DFT results

rev-vdW-DF2 gives Pt2Cu3Ag3 (Fmmm) a density of electronic states g(E) within roughly 0.4 eV on either side of the Fermi level of 0.368 states/eV per atom. LAK gives Ba2CrNbS5O (I4mm, tetragonal) (remark: not the ground state) a density of electronic states g(E) within roughly 0.4 eV on either side of the Fermi level of 0.138 states/eV per atom, a DOS spin polarization near EF of 4.14 % and a maximum site-projected spin moment of 2.921 Bohr magnetons. r2SCAN gives Ti2Ni3 (C2/m) a density of electronic states g(E) within roughly 0.4 eV on either side of the Fermi level of 0.806 states/eV per atom. optPBE-vdW predicts that HfFe2Pd9 (P-3m1, trigonal) (remark: not the ground state) has a density of electronic states g(E) within roughly 0.4 eV on either side of the Fermi level of 0.922 states/eV per atom, a DOS spin polarization near EF of -41.50 %, a maximum site-projected spin moment of 3.309 Bohr magnetons and a ΔE_mix vs. Pm-3m FePd3 and Pm-3m HfPd3 of 8.592 meV per atom. vdW-DF-C09 gives La3PS2 (C2/m, monoclinic) a density of electronic states g(E) within roughly 0.4 eV on either side of the Fermi level of 0.458 states/eV per atom. r²SCAN+SOC gives Nb8Ag3Pd (C2/m, monoclinic) a density of electronic states g(E) within roughly 0.4 eV on either side of the Fermi level of 0.629 states/eV per atom and a ΔE_mix vs. Fmmm Nb2Pd and Fmmm Nb2Ag of -1.660 meV per atom. vdW-DF2 gives Ga7P2Bi3Sb2 (R3m, rhombohedral) a density of electronic states g(E) within roughly 0.4 eV on either side of the Fermi level of 0.106 states/eV per atom. HISS gives Pd2CuAl (Fmmm, orthorhombic) a density of electronic states g(E) within roughly 0.4 eV on either side of the Fermi level of 0.203 states/eV per atom. LDA (VWN) gives Al2HfN2 (C2/m, monoclinic) a density of electronic states g(E) within roughly 0.4 eV on either side of the Fermi level of 0.286 states/eV per atom. BEEF-vdW gives Pt3ZrS5Te3 (P3m1, trigonal) a density of electronic states g(E) within roughly 0.4 eV on either side of the Fermi level of 0.273 states/eV per atom. rev-vdW-DF2 gives Pb4S3O5 (P1) a density of electronic states g(E) within roughly 0.4 eV on either side of the Fermi level of 0.376 states/eV per atom. PBEsol predicts that gray tin (elemental tin) has a density of electronic states g(E) within roughly 0.4 eV on either side of the Fermi level of 0.092 states/eV per atom and a Γ-point frequency of the computational cell's topmost phonon branch of 183.1 cm-1. SCAN+rVV10 gives Sr4Au6GaSi (Fmm2, orthorhombic) a density of electronic states g(E) within roughly 0.4 eV on either side of the Fermi level of 0.445 states/eV per atom. r2SCAN gives MoW3Ge8 (Immm, orthorhombic) a density of electronic states g(E) within roughly 0.4 eV on either side of the Fermi level of 0.218 states/eV per atom, a Γ-point frequency of the computational cell's topmost phonon branch of 269.9 cm-1 and a ΔE_mix vs. I4/mmm WGe2 and I4/mmm MoGe2 of -1.207 meV per atom. LDA predicts that AgAu2Cu5 (Cmmm) has a density of electronic states g(E) within roughly 0.4 eV on either side of the Fermi level of 0.279 states/eV per atom. r²SCAN+SOC predicts that Ta6CN5 (Amm2) has a density of electronic states g(E) within roughly 0.4 eV on either side of the Fermi level of 0.126 states/eV per atom. BEEF-vdW predicts that V2CP2 (C2/m, monoclinic) has a density of electronic states g(E) within roughly 0.4 eV on either side of the Fermi level of 0.458 states/eV per atom. r2SCAN gives Co4NiPd3Si4 (I-42m, tetragonal) (lattice parameters set to Pt4NiPd3Si4 values) a density of electronic states g(E) within roughly 0.4 eV on either side of the Fermi level of 0.424 states/eV per atom, a DOS spin polarization near EF of -10.40 % and a maximum site-projected spin moment of 1.585 Bohr magnetons. r2SCAN predicts that Ta3Ag2 (Fmmm, orthorhombic) has a density of electronic states g(E) within roughly 0.4 eV on either side of the Fermi level of 0.566 states/eV per atom and a Γ-point frequency of the computational cell's topmost phonon branch of 185.4 cm-1. PBEsol predicts that ThCr2Si2-type GdIr2Si2 ((001) biaxial strain, ε = +2%) has a density of electronic states g(E) within roughly 0.4 eV on either side of the Fermi level of 0.391 states/eV per atom, a Γ-point frequency of the computational cell's topmost phonon branch of 485.4 cm-1, a maximum site-projected spin moment of 7.012 Bohr magnetons, an E(ε) − E(0) of 15.71 meV per atom and an average in-plane stress (σxx + σyy)/2 (tensile > 0) of 7.426 GPa. r2SCAN gives La3Y3Zn3Al2Ga (Imm2, orthorhombic) a density of electronic states g(E) within roughly 0.4 eV on either side of the Fermi level of 0.685 states/eV per atom, a Γ-point frequency of the computational cell's topmost phonon branch of 232.2 cm-1 and a ΔE_mix vs. F-43m LaYZnAl and F-43m LaYZnGa of -1.356 meV per atom. r2SCAN gives Lu2AgO2 (I4/mmm, tetragonal) a density of electronic states g(E) within roughly 0.4 eV on either side of the Fermi level of 0.160 states/eV per atom and a Γ-point frequency of the computational cell's topmost phonon branch of 624.0 cm-1. r²SCAN+SOC gives Ta2MoN3 (P-62c, hexagonal) a density of electronic states g(E) within roughly 0.4 eV on either side of the Fermi level of 0.361 states/eV per atom. TM predicts that Sb5AlN3P3 (P3m1, trigonal) (lattice parameters set to In5AlN3P3 values) has a density of electronic states g(E) within roughly 0.4 eV on either side of the Fermi level of 0.346 states/eV per atom. PBEsol gives TaW2N3 (P63mc) a density of electronic states g(E) within roughly 0.4 eV on either side of the Fermi level of 0.674 states/eV per atom. optB86b-vdW predicts that MnFeNi4Cu2N2 (I4/mmm, tetragonal) (remark: not the ground state) has a density of electronic states g(E) within roughly 0.4 eV on either side of the Fermi level of 0.899 states/eV per atom, a DOS spin polarization near EF of -31.24 % and a maximum site-projected spin moment of 3.046 Bohr magnetons. rev-vdW-DF2 gives OsAlO4 (P21/c, monoclinic) a density of electronic states g(E) within roughly 0.4 eV on either side of the Fermi level of 0.529 states/eV per atom, a DOS spin polarization near EF of -17.45 % and a maximum site-projected spin moment of 0.460 Bohr magnetons. HISS+SOC gives Ta8AlGaGe2 (P422, tetragonal) ((001) biaxial strain, ε = +1.2%) a density of electronic states g(E) within roughly 0.4 eV on either side of the Fermi level of 0.387 states/eV per atom and an average in-plane stress (σxx + σyy)/2 (tensile > 0) of 5.212 GPa. r2SCAN predicts that In7N3Sb4 (R3, rhombohedral) has a density of electronic states g(E) within roughly 0.4 eV on either side of the Fermi level of 0.209 states/eV per atom. HSE06 predicts that Nb11Os (Immm) (at 6 GPa) has a density of electronic states g(E) within roughly 0.4 eV on either side of the Fermi level of 0.871 states/eV per atom. r2SCAN predicts that Au6Sb3TeSe2 (Cm) has a density of electronic states g(E) within roughly 0.4 eV on either side of the Fermi level of 0.380 states/eV per atom, a Γ-point frequency of the computational cell's topmost phonon branch of 151.9 cm-1 and a ΔE_mix vs. R3m Au2SbTe and R3m Au2SbSe of 3.013 meV per atom. r2SCAN gives ZrTiV4Mo6 (C2/m, monoclinic) a density of electronic states g(E) within roughly 0.4 eV on either side of the Fermi level of 1.038 states/eV per atom.